Hf₇Co₂Bi₂ in Imm2 by r2SCAN -> average atomic basin volume of hafnium from Bader analysis 17.9 Å³, average atomic basin volume of cobalt from Bader analysis 21.4 Å³, average atomic basin volume of bismuth from Bader analysis 31.2 Å³
Pd₂Pt₃ in I4/mmm by r2SCAN -> reflectance at a wavelength of 450 nm 70 %, reflectance at a wavelength of 550 nm 75 %, reflectance at a wavelength of 633 nm 78 %, reflectance at a wavelength of 650 nm 79 %
KMn₅Cl₁₂ in P2₁/m by r²SCAN+U+rVV10 -> density of electronic states at εF 0.099 per eV per atom
Sc4Mg3Co in P4/mmm by r2SCAN -> mean Bader effective charge QB of Sc 0.99 e, mean Bader effective charge QB of Mg -0.48 e, mean Bader effective charge QB of Co -2.54 e
C₁₇H₁₂Cl₂N₂O₂Pb in P-1 by r²SCAN+rVV10 -> rate of change of the band gap with pressure -31.1 meV/GPa, calculated ∂Eg/∂(ln V) 0.42 eV, calculated hydrostatic deformation potential of the lowest direct gap (dE/d ln V) 0.25 eV, inverse volume compressibility 13.4 GPa
V₁₃Fe₂ in P-1 by r2SCAN -> intraband plasma frequency 4.27 eV, RMS Fermi velocity 3.05 ×10⁵ m/s, resistivity–mean free path product (ρλ) 9.56 ×10⁻¹⁶ Ω m², smallest principal plasma frequency 3.98 eV, largest intraband plasma frequency 4.62 eV, ρλ along the most favorable axis 8.43 ×10⁻¹⁶ Ω m²
Rb2NaPaTe4 in P2/m by r²SCAN+rVV10 -> hole effective mass perpendicular to the ab plane 1.4 m_e, effective mass of holes in the b direction 2.1 m_e, hole effective mass along the a axis 3.8 m_e
Sc3Au2 in P4/mbm by r2SCAN -> DOS at EF with SOC 0.91 per eV per atom
phosphonium bromide in P4/nmm by r²SCAN+rVV10 -> energy separation ΔE to the next valence band 0.00 eV
Sm₃NbO₄S₃ in Pna2₁ by r2SCAN -> hole effective mass along the a axis 0.59 m_e, hole mass parallel to the c-axis 4.5 m_e, effective mass of holes in the b direction 5.5 m_e
La₃Pt₄As₄ in Immm by r2SCAN -> reflectance at a wavelength of 450 nm 39 %, reflectance at a wavelength of 550 nm 41 %, reflectance at a wavelength of 633 nm 44 %, reflectance at a wavelength of 650 nm 44 %
TiMn₂Pt₈ in C2/m by r2SCAN -> zz component of the Ti electric-field-gradient tensor in its principal axis system 1.04 ×10²¹ V/m², Ti quadrupolar asymmetry parameter ηQ 0.53, Ti quadrupolar coupling constant CQ (absolute value) 6.21 MHz, highest-frequency Ti NQR line 1.29 MHz, zz component of the Mn electric-field-gradient tensor in its principal axis system -1.40 ×10²¹ V/m², Mn quadrupolar asymmetry parameter ηQ 0.77